{"formula": "Cs4Ga2Se5", "sg": "No. 2", "xc": "r2SCAN+rVV10", "electron band mass [m₀]": 1.00}
{"formula": "MgGeSiO5", "sg": "No. 15", "xc": "r²SCAN", "electron band mass [m₀]": 0.40}
{"formula": "Rb3Np2O5F2", "sg": "No. 139", "xc": "r²SCAN", "electron band mass [m₀]": 5.30}
{"formula": "AgMgGaTe3", "sg": "No. 8", "xc": "r2SCAN+rVV10", "electron band mass [m₀]": 0.21}